Calculated properties

Within HISS, the (001) IrBi₂ surface (C2/m, #12) (slab thickness = 11.4 Å) is found to have a calculated band-gap energy of 0.00 eV. Experimentally, bulk IrBi2 (monoclinic, P21/c) has a band gap of 0 eV (a metal, no gap).

Neutral V_{P} (site 1 of 2) in Ga₃P₂As (P6₃mc, #186) (supercell of 36 atoms) was studied in DFT-LDA, where its calculated energy gap between occupied and unoccupied states equals 0.000 eV.

Si_{Ge} in YGeS (I4/mmm, #139) (1/10 substitution) was studied in AM05 (remark: doubtful: it includes the strain energy of another functional's geometry), where its substitution energy equals 0.15 eV.

Within r²SCAN+D3(BJ), Hf3TiS3Se5 (Pm) is found to have a calculated lowest direct band-gap energy E_dir of 0.515 eV.

Neutral Inᵢ in ordered In₀.₃₇₅Ga₀.₅Al₀.₁₂₅N (Pm, #6) (32-atom host supercell, chemical potentials taken from the elemental phases) was studied in MS2 (remark: doubtful: it includes the strain energy of another functional's geometry), where its ΔE_f equals 5.98 eV.

Mn_{In} in indium(III) arsenide (Mn doping level: 12.5%) was studied in HSE06 hybrid DFT, where its calculated energy gap between occupied and unoccupied states equals 0.000 eV, its total magnetization of the cell equals 3.998 μB and its maximum atom-resolved spin moment equals 4.278 μB.

the (001) Fe₅Co₆Al surface (Immm, #71) (slab thickness = 17.9 Å) was studied in HSEsol (remark: doubtful: it includes the strain energy of another functional's geometry), where its surface energy per unit area equals 3.10 J/m2.

Within DFT (PBEsol), Fe₅NiB₆ (Amm2, #38) is found to have an average DOS within approximately ±0.4 eV of the Fermi level of 0.697 states/eV per atom, a spin polarisation of the electronic states near the Fermi level of -40.24 % and a maximum atom-resolved spin moment of 1.033 μB.

the (100) Au₇CuAl₂ surface (I4/mmm, #139) (slab thickness = 4.1 Å) was studied in DFT (PBEsol), where its average DOS within approximately ±0.2 eV of the Fermi level equals 0.363 states/eV per atom.

The (100) surface of SrCa4S5 (C2/m) (5.8 Å film) was studied in PBEsol+D3(BJ), where its IP equals 4.10 eV.

Cl substituting for F (site 1 of 4) in MgAu2F8 (P21/c) (1 in 32) was studied in DD-r²SCANH, where its calculated largest spacing between adjacent energy levels near the Fermi level equals 5.829 eV and its calculated energy gap between occupied and unoccupied states equals 5.829 eV.

Within r²SCAN+rVV10, Sc₃Te₂S₂ (P1̄, #2) is found to have an average DOS within approximately ±0.4 eV of the Fermi level of 0.326 states/eV per atom.

WTiMo₂Se₇S (P1, #1) (short dopant–dopant distance) was studied in r2SCAN meta-GGA (remark: doubtful: it includes the strain energy of another functional's geometry), where its pair interaction energy E_int (negative values indicate attraction) equals 0.035 eV.

Neutral Heᵢ in K₂CrOF₅ (C2/c, #15) (supercell of 36 atoms) was studied in HSE03, where its calculated largest spacing between adjacent energy levels near the Fermi level equals 3.648 eV, its calculated energy gap between occupied and unoccupied states equals 3.648 eV, its total magnetization of the cell equals 4 μB and its maximum atom-resolved spin moment equals 1.035 μB.

I_{Te} (site 1 of 2) in Sc₄AsTe₃ (I4/mmm, #139) (1/12 substitution) was studied in DFT (PBEsol), where its average DOS within approximately ±0.4 eV of the Fermi level equals 0.627 states/eV per atom.

Within r2SCAN meta-GGA, the (11-20) surface of TiSiC2 (R3m) (6.3 Å film) is found to have an average nearest-neighbor distance ⟨d_NN⟩ of 1.875 angstrom, a height difference between the highest and lowest nuclei in the film of 4.724 angstrom and a minimum interatomic distance of 1.775 angstrom.